Compound	Symmetry	Method	Calculated VBM–CBM gap [eV]
CoLa₃O	Pnma	r²SCAN	0.00
Ti5MoGa2H2	P4/mmm	r²SCAN	0.00
PtCuO₂	I4̄m2	r²SCAN+U	0.19
PbSe₄	P2₁2₁2₁	evGW0	1.78
PtNiO₂	I4₁22	r²SCAN+U	1.32
HgMo2Te4	P-3m1	HSE06	1.45
Sc₅GeTe₅	C2/m	r²SCAN+rVV10	0.00
PbFCl-type ZrOS	-	HSE06	1.66